{"compound": "vacancy-compensated La-doped Pca2₁ Hf0.5Zr0.5O2, La on 6.25% of cation sites and vacancies on 1.56% of O sites", "system": "+2% biaxial strain relative to the polar phase's (001) plane, lowest-energy orientation for this phase, one Hf15Zr15La2O63 SQS cell", "method": "DFT-r2SCAN", "remark": "not checked against measurements", "energy relative to the polar orthorhombic Pca2_1 film [meV per formula unit]": -14.4}
{"compound": "bare Co(0001) slab", "system": "reaction WCl5 → WCl4* + Cl*, 0.84 nm² surface unit cell, gas-phase pressure of 10 Pa", "method": "transition-state theory on r2SCAN+rVV10", "remark": "this method missed its lab check on sticking probabilities; its electronic state is in doubt", "Arrhenius activation energy referenced to the adsorbed state at 250 °C [eV]": 0.14, "log10(A / s⁻¹) for the reaction from the adsorbed state at 250 °C": 12.4, "decadic logarithm of the rate coefficient in s⁻¹ for reaction out of the adsorbed state at 250 °C": 11.0, "log10 of the reverse rate constant in s⁻¹ at 250 °C": 6.7, "log10 of the one-way (forward) rate per site in s⁻¹ at 250 °C, with no reverse reaction": 4.1}
{"compound": "reduced-density amorphous InGaZnO4 (ρ = 4.75 g cm⁻³)", "system": "O atom (neighbours Ga at 1.82 Å (which has 4 O), Zn at 1.92 Å (4 O), In at 2.05 Å (5 O)), quenched, defect-free, sample ID 3, 1 eV broadening applied, energy calibrant: measured ZnO peak", "method": "r2SCAN with a full core hole", "remark": "such values missed their lab check; a learned potential made the glass", "O K-edge XANES onset energy at σ = 0.25 Mb [eV]": 531.98, "spectral centroid Ec of the oxygen K-edge absorption in the range 528 to 548 eV [eV]": 538.88, "oxygen K-edge absorption peak energy (1st of 4 peaks) [eV]": 535.1, "energy of the 2nd of 4 maxima in the oxygen K-edge X-ray absorption spectrum [eV]": 536.9, "energy position of peak 3 of 4 in the O K-edge absorption spectrum [eV]": 543.5, "O K-edge XANES peak energy (peak 4 of 4) [eV]": 545.4}
{"compound": "reaction SI2(g) + e⁻ → SI⁺(g) + I(g) + 2e⁻", "method": "PBE0-D3(BJ)//ωB97X-D3(BJ)", "remark": "not checked against measurements", "thermochemical threshold Eth(0 K) [eV]": 10.58}
{"compound": "a-InGaZnO (In:Ga:Zn = 3:1:1)", "system": "O atom (bonded to 2 In, 1 Ga and 1 Zn; 3.87 Å from the defect) at interstitial H (charge -1; as a hydroxyl; nearest metals Zn at 2.3 Å, Zn at 2.4 Å, Ga at 2.5 Å, Ga at 2.6 Å and In at 2.6 Å)", "method": "HSE06 on r2SCAN geometries", "remark": "such values missed their lab check; a learned potential made the glass; it may ionize in a larger cell; metals trap two of the electrons, and in HSE06 such forms are almost never as stable as charge +1", "¹⁷O NMR quadrupolar coupling parameter C_Q [MHz]": 2.00}
{"compound": "SiO2 on pseudomorphic Si0.75Ge0.25(001) with the in-plane lattice constant of Si", "system": "Si dangling bond (backed by two Si and one Ge, a centre of the Pb family) near the interface, 0.9 Å into the Si0.75Ge0.25 from interface 1, total charge 0, reaction: Si• + NH3 → Si-NH2 + H", "method": "HSE06 + transition-state theory with a kT/h prefactor", "remark": "one path at one site in one model; the bonds that change differ from those named; the released atom ends up bonded, not free; may include a change elsewhere in the stack; the products have a lower arrangement; not checked against measurements", "log10 kr (s⁻¹, ZPE-corrected, T = 125 °C)": 6.5, "log10 kr (s⁻¹, ZPE-corrected, T = 400 °C)": 9.4}
{"compound": "4-hydroxypent-3-en-2-one (acetylacetone enol) adsorbed on the bare MgO (100) facet", "system": "adsorbed without dissociation, 0.71/nm²", "method": "r2SCAN+rVV10", "remark": "at best metastable, as a reacted form is lower in r2SCAN+rVV10", "shortest interfacial O-Mg bond, adsorbate O to substrate Mg [Å]": 2.24, "largest Δr(C–O) upon adsorption [Å]": 0.010}
{"compound": "the reaction PH* → H* + P* on Ru(0001)", "method": "harmonic transition-state theory on RPBE//rev-vdW-DF2", "log10 kf(200 °C) in s⁻¹": 12.3, "log10 kf(300 °C) in s⁻¹": 12.5, "log10 kf(400 °C) in s⁻¹": 12.7, "log10 of the reverse rate constant in s⁻¹ at 300 °C, per site at unit coverages": 7.9}